[PBEsol+U] cubic ordered Mg0.5Zn0.5Zr3O (space group Fm-3m): atomic volume = 17.3 Å^3/atom
[PET-MAD-S 1.6 (machine-learned potential)] RaPbSO6 (space group P312) (remark: without LO-TO splitting): highest phonon wavenumber at q = 0 (without LO–TO splitting) = 692 cm-1